crystal & case & functional & remark & result \\
\hline
amorphous SiO2 with 4.1 OH per 100 Å² of surface & reaction [C2H3O2]* + Mo(CO)6 → [C2H3O2]Mo(CO)5* + CO at a full inhibitor layer of acetic acid (bound by AcOH + OH* → C2H3O2* + H2O; 3.4 per nm²), at a gas pressure of 10 Pa, in a 1.45 nm² simulation cell & transition-state theory on optB88-vdW//r2SCAN+rVV10 & not checked against measurements; from a constrained structure, not a true saddle; one patch of a glass that a learned potential made; the slab has a lower form; with estimated vibrations & log₁₀ of the net reaction rate per surface site (s⁻¹) at 150 °C, side reactions ignored -7.5; log₁₀ of the net reaction rate per surface site (s⁻¹) at 250 °C, side reactions ignored -6.1; log₁₀ of the net reaction rate per surface site (s⁻¹) at 350 °C, side reactions ignored -5.1 \\
OH- and NH-terminated β-Si3N4(0001) (6.0 OH/nm², 6.0 NH/nm²) & reaction O-H* + Hf(NO3)4 → O-Hf(NO3)3* + HNO3, at a gas pressure of 10 Pa, in a 1.50 nm² simulation cell & transition-state theory on HSE06-D3(BJ)//r2SCAN+rVV10 & r2SCAN+rVV10 missed its lab check on sticking probabilities; includes a surface proton's move; the slab has a lower form & log₁₀ of the net reaction rate per surface site (s⁻¹) at 150 °C, side reactions ignored 0.2; log₁₀ of the net reaction rate per surface site (s⁻¹) at 250 °C, side reactions ignored 2.3; log₁₀ of the net reaction rate per surface site (s⁻¹) at 350 °C, side reactions ignored 1.6; log₁₀ of the net reaction rate per surface site (s⁻¹) at 450 °C, side reactions ignored 1.0 \\
clean Ru(0001) & reaction HfI4 → HfI4* (between the inhibitors) at a full inhibitor layer of butanal (bound by butanal → C4H7O* + ½ H2; 3.8 per nm²), at a gas pressure of 10 Pa, in a 1.57 nm² simulation cell & transition-state theory on optB88-vdW//r2SCAN+rVV10 & not checked against measurements; from a constrained structure, not a true saddle; the inhibitors move aside, over an unknown barrier; the top may be a constrained point on the way into the layer; with estimated vibrations & log₁₀ of the net reaction rate per surface site (s⁻¹) at 150 °C, side reactions ignored 3.0; log₁₀ of the net reaction rate per surface site (s⁻¹) at 250 °C, side reactions ignored 2.1; log₁₀ of the net reaction rate per surface site (s⁻¹) at 350 °C, side reactions ignored 1.4 \\